Computed values

orthorhombic ruthenium diboride (RuB<sub>2</sub>) [Pmmn] by AM05 (remark: doubtful: it includes the strain energy of another functional's geometry) -> ΔE<sub>f</sub> -0.4 eV atom⁻¹
orthorhombic Co<sub>3</sub>Ir [Imm2] by SevenNet-0 (machine-learned potential) -> ΔE<sub>f</sub> 0.0 eV atom⁻¹
tetragonal Li<sub>2</sub>RbTlTe<sub>2</sub> [P4mm] by DFT-PBEsol -> ΔE<sub>f</sub> -0.8 eV atom⁻¹
monoclinic AlKSb [C2/m] by DFT-r2SCAN -> ΔE<sub>f</sub> -0.4 eV atom⁻¹
triclinic AuAgLi<sub>2</sub>P<sub>4</sub> [P1], superlattice with 1/1 periodicity by DFT-r2SCAN (remark: doubtful: it includes the strain energy of another functional's geometry) -> ΔE<sub>f</sub> -0.3 eV atom⁻¹
monoclinic BiCs<sub>2</sub>SbTe<sub>4</sub> [Pm], superlattice with 1/1 periodicity by rMS-RPBEl -> ΔE<sub>f</sub> -0.6 eV atom⁻¹
monoclinic SnPt<sub>2</sub>GeO<sub>2</sub> [Pc], superlattice with 1/1 periodicity by WC (remark: doubtful: it includes the strain energy of another functional's geometry) -> ΔE<sub>f</sub> -0.7 eV atom⁻¹
tetragonal SnVO<sub>4</sub> [P-42<sub>1</sub>m], superlattice with 2/2 periodicity by RPA@r2SCAN -> ΔE<sub>f</sub> -2.1 eV atom⁻¹
rhombohedral CdHgSTe [R3m] by DFT-r2SCAN -> ΔE<sub>f</sub> -0.4 eV atom⁻¹
SrCaCo4Ga4 [P2/c], 2 + 2 superlattice by DFT-r2SCAN -> ΔE<sub>f</sub> -0.1 eV atom⁻¹
monoclinic ZrSeS [P2/m] by vdW-DF3-opt1 -> ΔE<sub>f</sub> -1.5 eV atom⁻¹
orthorhombic GaAlS<sub>2</sub>Te [Pmm2], superlattice with 2/2 periodicity by PET-OMat-S (machine-learned potential) -> ΔE<sub>f</sub> -0.7 eV atom⁻¹
monoclinic Cu<sub>6</sub>SiGe [P2<sub>1</sub>/m], superlattice with 2/2 periodicity by PET-MAD-S 1.6 (machine-learned potential) -> ΔE<sub>f</sub> 0.0 eV atom⁻¹
Th2CuAgAsPO2 [Pmm2], 1 + 1 superlattice by DFT-PBEsol -> ΔE<sub>f</sub> -2.0 eV atom⁻¹
tetragonal Cu<sub>3</sub>NiPt<sub>2</sub>Pd<sub>2</sub> [P4mm], superlattice with 1/1 periodicity by DFT-r2SCAN -> ΔE<sub>f</sub> -0.1 eV atom⁻¹
tetragonal AuTaZr<sub>2</sub> [P4/mmm] by rev-vdW-DF2 -> ΔE<sub>f</sub> -0.3 eV atom⁻¹